Compound, Symmetry, System, Functional, Remark, Result
InGaZnO4 (amorphous), -, "reaction Zn-O + H2O → Zn-OH + H-O of one molecule with one Zn-O bond, for one 1.89 Å Zn–O linkage taken as typical, its attacked Zn having 4 bonds to O and its outgoing O having 2 to Ga and 1 to Zn, at 114° and 128° to the linkage", transition-state theory on r2SCAN+rVV10, "not checked against measurements; a learned potential made the glass; other bonds change too; the search is unsure in glasses with a metal; includes the molecule's move from another atom, where it may react more easily; the attacked bond doesn't fully break; no tunnelling or back reaction", log10 of the rate constant in s⁻¹ from the pre-reaction complex at 400 °C 4.1; log10 of the rate constant in s⁻¹ from the pre-reaction complex at 900 °C 8.2
amorphous SiO2 surface bearing 4.1 OH groups per nm², -, "full inhibitor layer of octylphosphonic acid (bound by OctPO3H2 + OH* → PC8H18O3* + H2O), 1.45 nm² periodic slab, molecular surface concentration 4.1 nm⁻²", ωB97M-V//r2SCAN+rVV10, r2SCAN+rVV10 missed its lab check on layers' densities and losses; one patch of a glass that a learned potential made; the slab has a lower form, mean energy of reaction per molecule -0.98 eV; reaction energy for re-adsorption of the most weakly bound molecule -1.10 eV
wurtzite-type Al0.67Sc0.33N containing O at 12.5% of anion sites and charge-balancing cation vacancies at 4.17% of cation sites, -, "unstressed single-domain crystal, disorder represented by a single Al30Sc16N42O6 quasirandom cell", r2SCAN+rVV10, -, clamped-ion contribution to the piezoelectric constant e33 -0.44 C m⁻²; ion-relaxation contribution to e33 2.91 C m⁻²; clamped-ion elastic stiffness constant c33 351 GPa
non-crystalline In–Ga–Zn oxide with [In]:[Ga]:[Zn] = 3:2:1, -, "O atom (bonded to 3 In and 1 Zn; 2.99 Å from the defect) at an O vacancy (charge 0; the missing O was bonded to 2 In and 1 Ga; nearest metals In at 1.7 Å, In at 1.8 Å, Ga at 2.4 Å, In at 3.0 Å and Ga at 3.4 Å)", r²SCAN, such values missed their lab check; a learned potential made the glass, electric quadrupole coupling constant C_Q of the O-17 nucleus 2.37 MHz; η (EFG) 0.41
breakdown of COH already adsorbed on iridium (211) into OH* and adsorbed C, -, -, harmonic transition-state theory on r2SCAN+rVV10//rev-vdW-DF2, the same calculation in rev-vdW-DF2 missed its lab check on barriers, "log₁₀ of the forward rate constant kf (s⁻¹) at 200 °C -0.8; log₁₀ of the forward rate constant kf (s⁻¹) at 300 °C 1.6; log₁₀ of the forward rate constant kf (s⁻¹) at 400 °C 3.2; log10 of the reverse rate constant in s⁻¹ at 300 °C, per site at unit coverages -0.4"
gas-phase unimolecular decomposition of the ReBr4 cation to ReBr3 + Br⁺, -, -, ωB97M-V//ωB97X-D3(BJ), not checked against measurements, E_diss at 0 K 6.23 eV
amorphous In-Ga-Zn oxide (In:Ga:Zn = 3:1:2), -, "O atom (bonded to 2 In and 2 Ga; 3.55 Å from the defect) at an O vacancy (charge +2; the missing O was bonded to 1 In, 1 Ga and 2 Zn; nearest metals Zn at 2.6 Å, Zn at 2.9 Å, Ga at 3.1 Å, In at 3.1 Å and In at 3.4 Å)", r²SCAN, such values missed their lab check; a learned potential made the glass; includes a lasting rearrangement of the glass, electric quadrupole coupling constant C_Q of the O-17 nucleus 3.29 MHz; η (EFG) 0.62
pristine tungsten (100) surface, -, "one impact of a neutral 8 eV He atom, perpendicular impact on a slab at 0 K, lateral offsets of 0.70 Å from an uppermost W and 1.57 Å from W lying 1.5 Å below the top, depth positive below the highest host atom", r2SCAN molecular dynamics, "one trajectory, not a mean", Ek(slab) after 0.7 fs 0.00 eV; Ek(slab) after 4 fs 0.00 eV; Ek(slab) after 7.3 fs 0.00 eV; Ek(slab) after 10.7 fs 0.00 eV; Ek(slab) after 13.8 fs 0.07 eV; Ek(slab) after 15.9 fs 0.24 eV
nitrogen vacancy near the Si2N2O/Si(001) interface, -, "4.6 Å from interface 2 in a-Si2N2O, coordinated by 3 Si", HSE, one site in one model; this method missed its lab check, effective correlation energy U_eff at charge state 0 -1.08 eV
hydrogen-covered silicon (001)-2×1 surface containing rebonded SB steps, -, "reaction BCl3(g) + H* → BCl2* + HCl(g) (exchange with a surface group; the two bonds swap partners) at a surface Si atom that is rebonded to a step, slab model with a 4.73 nm² lateral cell", r2SCAN+rVV10, not checked against measurements, "activation barrier relative to the adsorbed state 1.39 eV; transition-state energy relative to the separated reactants 1.10 eV; barrier for the back reaction of the adsorbed products 0.67 eV; energetic span of the reaction path, desorption included (largest rise from any state to a later one) 1.39 eV"
clean C54-TiSi2(001) surface, -, "reaction Hf(NMe2)4 → C8H23HfN4* + H* (by C-H scission; Hf(NMe2)4 = tetrakis(dimethylamido)hafnium) at a full inhibitor layer of 3-hexyne (bound by hexyne → C6H9* + H*; 2.6 per nm²), less one molecule per cell,, 1.57 nm² supercell, gas pressure 10 Pa", transition-state theory on r2SCAN+rVV10, "not checked against measurements; assumes that the H is carried off; from a constrained structure, not a true saddle; the slab has a lower form; with estimated vibrations", "log10(net TOF / s⁻¹) at 150 °C, without competing reactions -2.8; log10(net TOF / s⁻¹) at 250 °C, without competing reactions -1.9; log10(net TOF / s⁻¹) at 350 °C, without competing reactions -2.7"
YZn5, No. 191, DFT-r2SCAN optimised crystal structure, r2SCAN+SOC + Boltzmann transport with a constant mean free path, not checked against measurements, "transverse Lorentz-force magnetoresistance Δρ/ρ (mean over three axes, B × MFP = 100 T nm) 2.3 %; transverse Lorentz-force magnetoresistance Δρ/ρ (mean over three axes, B × MFP = 1000 T nm) 48 %; orbital Δρ/ρ (B ∥ I, three-axis average, Bℓ = 100 T nm) 1.1 %; orbital Δρ/ρ (B ∥ I, three-axis average, Bℓ = 1000 T nm) 19 %"
anosovite-type Ta3N5, -, "Ni_i, each chemical potential set to the energy per atom of the pure element", HSE, a lower state may be missing; a hybrid suits this metal reservoir poorly; not checked against measurements, E_form (EF at midgap) -0.32 eV; lowest-formation-energy charge state at midgap 2 e; charge-state +2 formation energy (EF at the VB maximum) -2.60 eV; charge-state +1 formation energy (EF at the VB maximum) -1.40 eV
"Ru(0001), with a full layer of H in fcc hollows", -, "I atom (in I3Si; bonded to Si; one of 3 alike) of reacted SiI4 (split into I3Si (on Ru) and I (on Ru)), coverage 0.99 per nm²", r2SCAN ΔSCF on r2SCAN+rVV10 geometries, "its lab check passed, but had no case like this; other products may be lower", binding energy Eb of the iodine 3d5/2 level with respect to the Fermi energy after calibration to one experimental line 619.22 eV
"AlN(10-10), with one NH2 on each top Al and one H on each top N, after replacing 2.2 NH2 per nm² by Cl", -, "reaction NH2(surface) + 1/2 Cl2(g) → Cl(surface) + 1/2 N2(g) + H2(g), periodic surface cell, 0.93 nm² in area", rev-vdW-DF2//r2SCAN+rVV10, not checked against measurements, mean differential reaction energy over the range from zero to this coverage -1.00 eV
amorphous SiO2 sandwiched between Mo(110) electrodes with 1.8 additional O atoms/nm², -, model's 2 O atoms bonded to three Mo in the amorphous SiO2 in a stack, PBEsol on r2SCAN geometries, "atoms' shifts narrowly missed their lab check; one small model of the interface; the stack has a lower, rebuilt form; the shift's zero is unsure by a few tenths of an eV", "O 1s ΔBE (initial state, mean) vs. the a-SiO2 average at 3–5.5 Å from the metal 0.42 eV; minimum O 1s initial-state CLS with respect to the average line position 3–5.5 Å from the metal in a-SiO2 0.42 eV; maximum initial-state O 1s core-level shift relative to the mean line in amorphous SiO2 3 to 5.5 Å from the metal 0.42 eV"